DFT results

According to LAK on r²SCAN geometries, an In atom (bonded to 5 O; 3.87 Å from the defect) at interstitial H (charge +1; as a hydroxyl; nearest metals Zn at 2.3 Å, Zn at 2.4 Å, Zn at 2.5 Å, In at 2.5 Å and In at 2.7 Å) in non-crystalline InGaZnO4 (remark: such values missed their lab check, which had only other elements; a learned potential made the glass; the sign means little, as η is near 1) has a nuclear quadrupole interaction constant C_Q(¹¹⁵In) of 264 MHz.